Task: estimate the DFT-r2SCAN result for Sc2AgSn (P4/mmm).
Answer: net magnetic moment μ 0.0 μ_B/atom

Task: estimate the DFT-r2SCAN result for monoclinic Ti₂CrAg₂S₆ (C2/m).
Answer: net magnetic moment μ 0.0 μ_B/atom

Q: What does DFT-r2SCAN give for cubic MnCrVGe (F4̄3m)?
A: The net magnetic moment μ is 0.5 μ_B/atom.

Task: estimate the DFT-r2SCAN result for monoclinic PdMnAs (Pm).
Answer: net magnetic moment μ 0.0 μ_B/atom

Task: estimate the r2SCAN+U result for monoclinic VLiRb₂Cl₆ (C2/m).
Answer: net magnetic moment μ 0.2 μ_B/atom

Task: estimate the r2SCAN+rVV10 result for triclinic ordered K₀.₅Li₀.₅NpCl₄ (P1̄).
Answer: net magnetic moment μ 0.7 μ_B/atom

Task: estimate the r2SCAN+rVV10 result for Ba2GdAlTe5 (P-1).
Answer: net magnetic moment μ 0.0 μ_B/atom

Q: What does r2SCAN+U give for tetragonal cerium tantalate (CeTaO₄) (I4₁/a)?
A: The net magnetic moment μ is 0.2 μ_B/atom.

Task: estimate the r2SCAN+rVV10 result for hexagonal InV₃Sb₅ (P6/mmm).
Answer: net magnetic moment μ 0.1 μ_B/atom

Task: estimate the DFT-r2SCAN result for WCoIr2 (Amm2).
Answer: net magnetic moment μ 0.0 μ_B/atom

Task: estimate the r2SCAN+U+rVV10 result for Rb2TlTiCl6 (Pmmn).
Answer: net magnetic moment μ 0.1 μ_B/atom

Q: What does DFT-r2SCAN give for hexagonal Al₃MnLa₃Si₂ (P6̄2m)?
A: The net magnetic moment μ is 0.0 μ_B/atom.

Task: estimate the DFT-r2SCAN result for cubic Cr₅ZnSe₈ (F4̄3m).
Answer: net magnetic moment μ 1.1 μ_B/atom

Task: estimate the DFT-r2SCAN result for monoclinic Ga₄Fe₂Zr₃ (C2/m).
Answer: net magnetic moment μ 0.0 μ_B/atom

Task: estimate the DFT-r2SCAN result for cubic Fe₄MnSc (F4̄3m).
Answer: net magnetic moment μ 2.2 μ_B/atom

Q: What does DFT-r2SCAN give for tetragonal YLa₁₄Ca (P4/mmm)?
A: The net magnetic moment μ is 0.0 μ_B/atom.

Q: What does DFT-r2SCAN give for tetragonal Pd₉MnHf₂ (P4/mmm)?
A: The net magnetic moment μ is 0.4 μ_B/atom.

Q: What does DFT-r2SCAN give for orthorhombic ZnVO₅As (Pnma)?
A: The net magnetic moment μ is 0.0 μ_B/atom.

Task: estimate the DFT-r2SCAN result for trigonal TcNaF₆ (P312).
Answer: net magnetic moment μ 0.0 μ_B/atom

Q: What does DFT-r2SCAN give for rhombohedral TiMnS₃ (R3̄)?
A: The net magnetic moment μ is 0.0 μ_B/atom.

Task: estimate the r2SCAN+U result for rhombohedral Pu₃KRb₂O₁₂ (R3̄m).
Answer: net magnetic moment μ 0.1 μ_B/atom

Task: estimate the r2SCAN+U+rVV10 result for monoclinic MnN₂H₆F₂ (C2/m).
Answer: net magnetic moment μ 0.0 μ_B/atom

Q: What does r2SCAN+rVV10 give for triclinic C₁₂H₂₈N₆NiS₂ (P1̄)?
A: The net magnetic moment μ is 0.0 μ_B/atom.

Task: estimate the DFT-r2SCAN result for Lu6IrO12 (R-3).
Answer: net magnetic moment μ 0.0 μ_B/atom

Q: What does r2SCAN+rVV10 give for Cs2U2ZrSe6 (C2/m)?
A: The net magnetic moment μ is 0.5 μ_B/atom.

Task: estimate the DFT-r2SCAN result for Ag2CuBrCl3 (R-3m).
Answer: net magnetic moment μ 0.1 μ_B/atom

Q: What does DFT-r2SCAN give for monoclinic IrAg₂Sr₂O₆ (C2/m)?
A: The net magnetic moment μ is 0.0 μ_B/atom.

Q: What does DFT-r2SCAN give for tetragonal Cu₂Tl₂NaF₇ (I4/mmm)?
A: The net magnetic moment μ is 0.0 μ_B/atom.

Task: estimate the DFT-r2SCAN result for tetragonal ZnRu₂U (P4/mmm).
Answer: net magnetic moment μ 0.1 μ_B/atom

Task: estimate the DFT-r2SCAN result for monoclinic RbNpP₂O₈ (C2/m).
Answer: net magnetic moment μ 0.2 μ_B/atom

Task: estimate the DFT-r2SCAN result for K3SrAm2O6 (C2/m).
Answer: net magnetic moment μ 0.9 μ_B/atom

Q: What does DFT-r2SCAN give for trigonal In₂VTi₃N₂ (P3m1)?
A: The net magnetic moment μ is 0.0 μ_B/atom.